With HSE06 hybrid DFT, we obtain for the (1 1 0) zinc-blende aluminum phosphide surface (5.8 Å thick film) an E_vac − E_VBM of 6.07 eV.
Calculations on the (111) surface of L12 Fe3Pt [Pm-3m] (8.6 Å film) with DFT (PBE) yield a density of states within about 0.2 eV of the Fermi energy of 1.216 states/eV per atom, a DOS spin polarization near E_F of -77.44 % and a max. atomic spin moment m_s of 2.833 μ_B.
Calculations on Ga2AlPAs2 [Imm2] with PET-MAD-S 1.6 (machine-learned potential) yield a heat of formation of -0.53 eV atom⁻¹.
With r2SCAN meta-GGA, we obtain for germanium substituting for boron (Ge_B) in boron thiophosphate [I-4, #82] (1/5 substitution) a substitutional energy of 1.75 eV.
With DFT (PBE), we obtain for a neutral Ti vacancy in rutile TiO2 [P42/mnm] (48-atom cell, O-rich) (remark: doubtful) an energy of formation of 5.17 eV.
Calculations on Sc2CO [P-6m2, #187] with DFT (PBEsol) yield a density of states within about 0.2 eV of the Fermi energy of 0.078 states/eV per atom.
Calculations on a neutral S vacancy in GeSSe [P-3m1] (54-atom cell, from the pure elements) with PBE+D3(BJ) yield an energy of formation of 1.38 eV.
With DFT (PBEsol), we obtain for Tl2TiF6 [P-3m1, #164] a direction-averaged optical dielectric constant of 3.328.
Calculations on a neutral tin vacancy (V_Sn) in SnGe7 [Pmm2, #25] (simulation box of 32 atoms) with DFT-LDA yield a density of states within about 0.4 eV of the Fermi energy of 0.233 states/eV per atom.
With DFT-LDA, we obtain for a sheet of ScSbSe2Te [R3m] (1 layer) (remark: doubtful) a conduction band minimum below the vacuum level of 5.25 eV.
Calculations on hexagonal lanthanum chloride with DFT (PBEsol) yield a heat of formation of -2.51 eV atom⁻¹. Measurements on it find a formation enthalpy of -1120 kJ/mol (293 K).
With PW91, we obtain for a freestanding sheet of GeBi2Te4 [R-3m, #166] (1 monolayer) a conduction band minimum below the vacuum level of 3.62 eV.
Calculations on Ta5Nb [P2/m, #10] with DFT (PBEsol) yield a density of states within about 0.4 eV of the Fermi energy of 1.268 states/eV per atom.
With PET-OMat-S+D3(BJ) (machine-learned potential), we obtain for SrCdGeTe4 [P-42m, #111] a VRH shear modulus G of 13.58 GPa, an aggregate Young's modulus Y (VRH) of 34.75 GPa, a second-order elastic constant C11 of 38.02 GPa, a second-order elastic constant C12 of 19.73 GPa, a second-order elastic constant C13 of 17.85 GPa and a second-order elastic constant C33 of 50.70 GPa.
Calculations on Zn3CdSe2STe [Pmm2, #25] with Stillinger-Weber (force field) yield a VRH shear modulus G of 34.35 GPa, an aggregate Young's modulus Y (VRH) of 88.85 GPa, a highest Γ-point phonon frequency of the simulation cell of 423.3 cm⁻¹, a ΔH_mix relative to Cd4Se2STe (Pmm2) and Zn4Se2STe (Pmm2) of -1.053 meV atom⁻¹, a Poisson's ratio (Hill) of 0.293 and a polycrystalline longitudinal sound velocity of 4.727 km s⁻¹.
Calculations on a freestanding sheet of BiSbTe3 [R3m, #160] (3 layers thick) with r2SCAN+D3(BJ) (remark: doubtful) yield a conduction band minimum below the vacuum level of 4.23 eV.